Computed values

Yb₂SO (P4/mmm) by WC (remark: doubtful: it includes the strain energy of another functional's geometry) → energy of mixing from YbO and YbS in the Fm-3m structure 232.8 meV/atom
HfZr₂W₃N₆ (P3) by PBE → formation energy -1.0 eV/atom